With r2SCAN+rVV10, we obtain for monoclinic C8H18N4O3 (space group C2/c) an enthalpy of formation of -0.23 eV atom⁻¹.